Simulation summary

compound & space group & case & theory & remark & result \\
\hline
zinc-blende ZnSe & F-43m, no. 216 & Sn incorporated on the Zn sublattice (Sn_Zn) & DD-RSH-CAM & a charge may not be stable & E_ZPL (hole capture, initial charge +1) 1.61 eV; structural relaxation energy after a defect of charge +1 captures a hole 0.52 eV; mean phonon energy of the q → q + 1 hole-capture transition with q = +1 23 meV; lower-bound estimate of the Huang–Rhys parameter S for hole trapping in charge state +1 22.7; classical barrier for nonradiative hole capture in charge state +1 0.57 eV; photoluminescence peak energy for radiative recombination of a valence-band hole with the defect in charge state +1 1.09 eV \\
monoclinic yttrium aluminum nitride YAl3N4 & Cm, no. 8 & Mo incorporated on the Al sublattice (Mo_Al), ordered compound, not a random alloy, Wyckoff site 2a, 4 × N at d_avg = 1.95 Å & r²SCAN with HSE06 band edges & - & E_ZPL (hole capture, initial charge +1) 2.14 eV; structural relaxation energy after a defect of charge +1 captures a hole 1.15 eV; mean phonon energy of the q → q + 1 hole-capture transition with q = +1 58 meV; classical barrier for nonradiative hole capture in charge state +1 0.21 eV; full width at half maximum of the emission band at 300 K for hole capture at charge +1 0.68 eV \\
cubic copper oxide Cu2O & Pn-3m, no. 224 & Bi incorporated on the Cu sublattice (Bi_Cu) & HSE06 & - & no-phonon line energy for electron trapping by the defect in charge state +1 1.35 eV; Franck–Condon relaxation energy on electron trapping by the +1 charge state 0.11 eV; mean phonon energy E_ph for capture of an electron by the +1 charge state 53 meV; classical electron capture barrier for charge state +1 3.36 eV; emission peak energy for radiative electron capture in charge state +1 1.23 eV; photoluminescence linewidth at 300 K for recombination of a conduction-band electron with the defect in charge state +1 0.21 eV \\
ferroelectric LiNbO3 & - & F incorporated on the O sublattice (F_O) & DD-RSH-CAM & this method missed its lab check on levels & E_ZPL (hole capture, initial charge 0) 5.13 eV; structural relaxation energy after a defect of charge 0 captures a hole 1.13 eV; mean phonon energy of the q → q + 1 hole-capture transition with q = 0 88 meV; lower-bound estimate of the Huang–Rhys parameter S for hole trapping in charge state 0 12.8; classical barrier for nonradiative hole capture in charge state 0 3.53 eV; photoluminescence peak energy for radiative recombination of a valence-band hole with the defect in charge state 0 4.00 eV \\
α-quartz GeO2 & P3121 & Al on Ge's site & DD-RSH-CAM & this method missed its lab check on levels & no-phonon line energy for electron trapping by the defect in charge state 0 5.17 eV; Franck–Condon relaxation energy on electron trapping by the 0 charge state 1.70 eV; mean phonon energy E_ph for capture of an electron by the 0 charge state 69 meV; lower limit on the Huang–Rhys factor for electron capture by a center of charge 0 24.5; classical electron capture barrier for charge state 0 1.76 eV; emission peak energy for radiative electron capture in charge state 0 3.47 eV \\
4H-SiC & - & Y incorporated on the Si sublattice (Y_Si), at the 2a Wyckoff position with 4 C nearest neighbours, average distance 1.88 Å & DD-RSH-CAM & this method missed its lab check on levels & no-phonon line energy for electron trapping by the defect in charge state 0 2.37 eV; Franck–Condon relaxation energy on electron trapping by the 0 charge state 0.48 eV; mean phonon energy E_ph for capture of an electron by the 0 charge state 75 meV; lower limit on the Huang–Rhys factor for electron capture by a center of charge 0 6.4; classical electron capture barrier for charge state 0 1.84 eV; emission peak energy for radiative electron capture in charge state 0 1.89 eV \\
wurtzite CdS & - & Co at an interstitial site (Co_i) & HSE06 & a lower state may be missing; this method missed its lab check on levels & no-phonon line energy for electron trapping by the defect in charge state +2 1.24 eV; Franck–Condon relaxation energy on electron trapping by the +2 charge state 0.51 eV; emission peak energy for radiative electron capture in charge state +2 0.73 eV; photoluminescence linewidth at 300 K for recombination of a conduction-band electron with the defect in charge state +2 0.40 eV \\
ZnInGaO4 & R3m & vanadium (V, which isn't a vacancy) on Zn's site & HSE06 & this method missed its lab check on levels & E_ZPL (hole capture, initial charge +2) 1.55 eV; structural relaxation energy after a defect of charge +2 captures a hole 1.27 eV; mean phonon energy of the q → q + 1 hole-capture transition with q = +2 69 meV; lower-bound estimate of the Huang–Rhys parameter S for hole trapping in charge state +2 18.4; classical barrier for nonradiative hole capture in charge state +2 0.02 eV \\
diamond cubic Si & Fd-3m & Mn on Si's site & DD-RSH-CAM & this method missed its lab check on levels & E_ZPL (hole capture, initial charge -1) 0.68 eV; structural relaxation energy after a defect of charge -1 captures a hole 0.11 eV; mean phonon energy of the q → q + 1 hole-capture transition with q = -1 42 meV; lower-bound estimate of the Huang–Rhys parameter S for hole trapping in charge state -1 2.7; classical barrier for nonradiative hole capture in charge state -1 0.70 eV; photoluminescence peak energy for radiative recombination of a valence-band hole with the defect in charge state -1 0.57 eV \\
LiNbO3-type LiTaO3 & - & W incorporated on the Li sublattice (W_Li) & r²SCAN with HSE06 band edges & an unsure finite-size correction & E_ZPL (hole capture, initial charge +4) 3.16 eV; structural relaxation energy after a defect of charge +4 captures a hole 1.13 eV; mean phonon energy of the q → q + 1 hole-capture transition with q = +4 75 meV; lower-bound estimate of the Huang–Rhys parameter S for hole trapping in charge state +4 15.1; classical barrier for nonradiative hole capture in charge state +4 0.91 eV; full width at half maximum of the emission band at 300 K for hole capture at charge +4 0.72 eV \\
monoclinic ordered In0.125Al0.875N & Cm, no. 8 & C incorporated on the In sublattice (C_In), chemically ordered alloy & HSE06 & a charge may not be stable; this method missed its lab check on levels & E_ZPL (hole capture, initial charge 0) 3.87 eV; structural relaxation energy after a defect of charge 0 captures a hole 1.34 eV; mean phonon energy of the q → q + 1 hole-capture transition with q = 0 72 meV; lower-bound estimate of the Huang–Rhys parameter S for hole trapping in charge state 0 18.6; classical barrier for nonradiative hole capture in charge state 0 1.19 eV; photoluminescence peak energy for radiative recombination of a valence-band hole with the defect in charge state 0 2.53 eV \\
zinc-blende AlAs & F-43m & Br on As's site & DD-RSH-CAM & a charge may not be stable & E_ZPL (hole capture, initial charge +1) 1.70 eV; structural relaxation energy after a defect of charge +1 captures a hole 0.47 eV; mean phonon energy of the q → q + 1 hole-capture transition with q = +1 25 meV; lower-bound estimate of the Huang–Rhys parameter S for hole trapping in charge state +1 18.5; classical barrier for nonradiative hole capture in charge state +1 0.80 eV; photoluminescence peak energy for radiative recombination of a valence-band hole with the defect in charge state +1 1.23 eV \\
In3AlAs4 & P-43m & Ti on Al's site, an ordered alloy & DD-RSH-CAM & this method missed its lab check on levels & no-phonon line energy for electron trapping by the defect in charge state +1 0.86 eV; Franck–Condon relaxation energy on electron trapping by the +1 charge state 0.19 eV; mean phonon energy E_ph for capture of an electron by the +1 charge state 26 meV; lower limit on the Huang–Rhys factor for electron capture by a center of charge +1 7.6; classical electron capture barrier for charge state +1 0.58 eV; emission peak energy for radiative electron capture in charge state +1 0.67 eV \\
monoclinic ZrO2 & P21/c & interstitial Mg & DD-RSH-CAM & a lower state may be missing; a charge may not be stable; this method missed its lab check on levels & E_ZPL (hole capture, initial charge +1) 5.42 eV; structural relaxation energy after a defect of charge +1 captures a hole 0.98 eV; mean phonon energy of the q → q + 1 hole-capture transition with q = +1 72 meV; lower-bound estimate of the Huang–Rhys parameter S for hole trapping in charge state +1 13.6; classical barrier for nonradiative hole capture in charge state +1 4.99 eV; photoluminescence peak energy for radiative recombination of a valence-band hole with the defect in charge state +1 4.43 eV \\
2H-MoS2 & P63/mmc, no. 194 & Zn at an interstitial site (Zn_i) & r²SCAN+rVV10 with HSE06 band edges & a lower state may be missing & E_ZPL (hole capture, initial charge 0) 0.86 eV; structural relaxation energy after a defect of charge 0 captures a hole 0.03 eV; full width at half maximum of the emission band at 300 K for hole capture at charge 0 0.09 eV \\
tetragonal PbTiO3 & P4mm & Al on Ti's site & DD-RSH-CAM & this method missed its lab check on levels & no-phonon line energy for electron trapping by the defect in charge state 0 3.49 eV; Franck–Condon relaxation energy on electron trapping by the 0 charge state 1.03 eV; mean phonon energy E_ph for capture of an electron by the 0 charge state 47 meV; lower limit on the Huang–Rhys factor for electron capture by a center of charge 0 21.8; classical electron capture barrier for charge state 0 1.47 eV; emission peak energy for radiative electron capture in charge state 0 2.46 eV \\